First-principles data

Crystal, Space group, Method, Result
mercury gallium telluride (HgGa3Te2), P3m1, r2SCAN+rVV10, theoretical density 6.44 g/cc; energy relative to the most stable decomposition products 152 meV/atom; cohesion energy 2.60 eV per atom; electronic DOS g(EF) 0.35 per eV per atom
CaPb(BO3)2, R-3, DD-RSH-CAM with spin-orbit coupling, theoretical DD-RSH-CAM Eg(min. direct) − Eg(fundamental) 0.62 eV
Lu2YON2, Immm, GGA-PBE, atomic volume 13.7 A^3/atom
"Si: the Si(001) surface with 1 C and 2 O added, structure 7afa3c", -, r²SCAN, energy relative to the starting structure -1.77 eV